According to HSE06 hybrid DFT, gallium interstitial close to the amorphous HfO2/amorphous In3GaZn2O8 interface (7.0 Å into the amorphous In3GaZn2O8 from interface 2, bonded to 4 O at charge +3) (remark: one site in one model; shallow levels aren't counted) has a lowest-formation-energy charge state across the whole amorphous In3GaZn2O8 band gap of 3 e.